DFT results

* Ru3PtAl4 (11-20) (R-3m, no. 166), d_slab = 10.5 Å: HSE06 density of states N(E) averaged over approximately E_F ± 0.2 eV 0.240 states/eV per atom